Compound  Space group  Case  Functional  Shortest distance between the two Ta atoms [Å]
Zr5TaCoGa2 intermetallic  Cm  short dopant–dopant distance  r2SCAN  2.990
TaTi9Rh6 intermetallic  P4/mmm  intermediate pair configuration  r2SCAN  4.359
Zr7TaAu2C4As2  Cm  two widely spaced dopants  r2SCAN  5.741
TaTi7Ru6Cu2  C2/m  far pair  r2SCAN  5.332
tantalum molybdenum gallium carbide (TaMo7Ga4C4)  P-6m2  intermediate pair configuration  r2SCAN  4.096
Y7TaIr6Au2 intermetallic  Imm2  two widely spaced dopants  r2SCAN  4.625